Calculated properties

Q: What does r²SCAN+rVV10 give for TaTe2Br2 (C2/m)?
A: The nearest neighbours (Te–Te) is 2.66 Å and the nearest neighbours (Ta–Br) is 2.77 Å.

Q: What does r²SCAN+rVV10 give for SrPd2F6 (C2/m)?
A: The nearest neighbours (Pd–F) is 1.94 Å and the nearest neighbours (Sr–F) is 2.41 Å.

Q: What does r²SCAN give for BaLaPt2 (R-3m)?
A: The nearest neighbours (La–Pt) is 2.98 Å and the nearest neighbours (Ba–Pt) is 3.22 Å.

Q: What does r²SCAN give for Ba2GeO4 (P21/c)?
A: The nearest neighbours (Ge–O) is 1.76 Å and the nearest neighbours (Ba–O) is 2.51 Å.

Task: estimate the r²SCAN+rVV10 result for Sr2La4As3O2 (I4/mmm).
Answer: nearest neighbours (La–O) 2.46 Å, nearest neighbours (Sr–O) 2.46 Å, nearest neighbours (La–As) 3.11 Å and nearest neighbours (Sr–As) 3.18 Å

Q: What does r²SCAN give for RhSBr (F-43m)?
A: The nearest neighbours (Rh–S) is 2.30 Å and the nearest neighbours (Rh–Br) is 2.63 Å.

Q: What does r²SCAN give for Ba2AgAu3Sn4 (P-4m2)?
A: The nearest neighbours (Au–Sn) is 2.76 Å, the nearest neighbours (Ag–Sn) is 2.81 Å and the nearest neighbours (Ba–Sn) is 3.66 Å.

Q: What does r²SCAN give for CsCl-type ZrCu?
A: The nearest neighbours (Zr–Cu) is 2.83 Å.

Task: estimate the r²SCAN result for Pb4SnF10 (R-3m).
Answer: nearest neighbours (Sn–F) 2.50 Å and nearest neighbours (Pb–F) 2.56 Å

Task: estimate the r²SCAN+U result for CrVO3 (P1).
Answer: nearest neighbours (V–O) 1.94 Å and nearest neighbours (Cr–O) 1.95 Å

Task: estimate the r²SCAN result for Ba2Sr (Cm).
Answer: nearest neighbours (Ba–Sr) 4.39 Å, nearest neighbours (Sr–Sr) 4.41 Å and nearest neighbours (Ba–Ba) 4.43 Å

Q: What does r²SCAN+rVV10 give for RbMgNpBr6 (P-31c)?
A: The nearest neighbours (Mg–Br) is 2.68 Å, the nearest neighbours (Np–Br) is 2.90 Å and the nearest neighbours (Rb–Br) is 3.36 Å.

Task: estimate the r²SCAN+rVV10 result for V2Se9 (C2/c).
Answer: nearest neighbours (Se–Se) 2.29 Å and nearest neighbours (V–Se) 2.53 Å

Q: What does r²SCAN give for Mg6In5Bi (Immm)?
A: The nearest neighbours (Mg–In) is 3.09 Å and the nearest neighbours (Mg–Bi) is 3.20 Å.

Task: estimate the r²SCAN result for FeOTe (Cmmm).
Answer: nearest neighbours (Fe–O) 1.93 Å and nearest neighbours (Fe–Te) 2.93 Å

Q: What does r²SCAN give for ZrAlGe (Cmcm)?
A: The nearest neighbours (Al–Al) is 2.74 Å and the nearest neighbours (Zr–Ge) is 2.75 Å.